According to r²SCAN, oxygen in an interstitial position in Ge-I (at the measured lattice, charge 0, C1 but nearly C2 symmetry, atom: the defect's O, with 2 Ge as neighbours) has a Ge–O–Ge bond angle of 136 degrees.